{"compound": "interstitial H atom in the vicinity of the a-ZrO2/a-Al2O3 interface", "system": "depth of 0.6 Å in amorphous Al2O3 from interface 1, 1 O neighbor(s) in charge state +1, 1 Al and 1 Zr neighbor(s) in charge state -1", "method": "HISS", "remark": "one site in one model; a metastable level in HSE06; the H stays a proton, with its electrons on the stack's own atoms; the same calculation in HSE06 missed its lab check", "defect level (+1/0) above EV of a-ZrO2 [eV]": 5.29, "defect level (0/-1) above EV of a-ZrO2 [eV]": 3.47}